First-principles data

When CH₃CH₂CH adsorbed on the Ru(101̄5) surface is calculated with r2SCAN+rVV10//rev-vdW-DF2 (remark: the same calculation in rev-vdW-DF2 missed its lab check), the formation energy w.r.t. CH₄(g) + H₂(g) is 1.53 eV.
We ran HSE06 on a substitutional fluorine impurity (F_O) in low-density (4.75 g cm⁻³) amorphous InGaZnO₄ (averaged across sites, E_F at the CBM, relative to half the F₂ and half the O₂ energies) (remark: a learned potential made the glass; not checked against measurements; some of its traps are shallow in r2SCAN, and may ionise in a larger cell) and found that its defect formation energy E^f[X^q] for q = -1 is -0.04 eV.
We ran optB88-vdW//rev-vdW-DF2 on CHC(C)O adsorbed on O-precovered Rh(211) with 5.6 O atoms per nm² (1.07 nm² surface supercell) (remark: the same calculation in rev-vdW-DF2 missed its lab check on clean surfaces; the search may have missed a lower arrangement of the layer) and found that its formation energy relative to CH₄(g), H₂O(g) and H₂(g) is 4.34 eV and its shift in adsorption energy vs. the clean surface (positive if weaker) is 0.85 eV.
We ran rev-vdW-DF2 on CH₂CH₂OH adsorbed on F-precovered Ir(111) with 11.6 F atoms per nm² (1.03 nm² surface supercell) (remark: this method missed its lab check on clean surfaces) and found that its formation energy relative to CH₄(g), H₂O(g) and H₂(g) is -0.15 eV and its shift in adsorption energy vs. the clean surface (positive if weaker) is -1.30 eV.
When acac adsorbed on Mo(111) (acac: acetylacetonate) is calculated with optB88-vdW//rev-vdW-DF2 (remark: the same calculation in rev-vdW-DF2 missed its lab check), the formation energy relative to CH₄(g), H₂O(g) and H₂(g) is 2.15 eV.
When SiN(CH₃)₂ adsorbate on the silicon-terminated (111) face of TiSi₂ in the C54 structure is calculated with r2SCAN+rVV10//rev-vdW-DF2 (remark: the same calculation in rev-vdW-DF2 missed its lab check), the reaction energy of formation from gaseous CH₄, NH₃, SiH₄ and H₂ is 1.50 eV.